Computed values

RuSi (ruthenium monosilicide) (space group Pm-3m), compressive loading in the [100] direction, uniaxial stress state / RPBE / compressive true stress σ_true at 0.8% compressive strain 3.49 GPa / compressive true stress σ_true at 2% compressive strain 9.10 GPa / compressive true stress σ_true at 4% compressive strain 19.5 GPa / compressive true stress σ_true at 6% compressive strain 31.5 GPa / compressive true stress σ_true at 8% compressive strain 44.6 GPa / compressive true stress σ_true at 10% compressive strain 58.5 GPa
ZnO (zinc oxide) (space group P63mc), wurtzite phase, under uniaxial compressive stress in the [10-10] direction / DFT (PBEsol) / compressive true stress σ_true at 12% compressive strain 10.4 GPa / compressive true stress σ_true at 14% compressive strain 11.0 GPa / compressive true stress σ_true at 16% compressive strain 10.9 GPa / compressive true stress σ_true at 18% compressive strain 9.73 GPa
SiC (silicon carbide) (space group F-43m), compressive loading in the [110] direction, uniaxial stress state / RPBE (remark: past the first instability in r2SCAN) / compressive true stress σ_true at 14% compressive strain 88.1 GPa / compressive true stress σ_true at 16% compressive strain 103.3 GPa / compressive true stress σ_true at 18% compressive strain 114.3 GPa / compressive true stress σ_true at 19% compressive strain 118.7 GPa / compressive true stress σ_true at 20% compressive strain 120.3 GPa / compressive true stress σ_true at 22% compressive strain 118.7 GPa
NiAl (nickel monoaluminide) (space group Pm-3m), compressive loading in the [100] direction, uniaxial stress state / DFT (PBEsol) (remark: past the first instability in r2SCAN) / compressive true stress σ_true at 10% compressive strain 19.6 GPa